Simulation summary

When the Mo_{W} defect in tetragonal tungsten silicide (-1.2% biaxial strain in the (001) plane, 1/9 doping) is calculated with DFT (PBEsol), the lattice constant a is 3.165 Å, the lattice constant c is 7.853 Å, the mean distance from the doped site to its 10 nearest neighbours is 2.594 Å and the change in volume per atom is 0.000 %.
We ran DFT (r2SCAN) on a 2D sheet of monoclinic germanium monophosphide (C2/m, No. 12) (2 layers thick) and found that its electron affinity is 4.04 eV.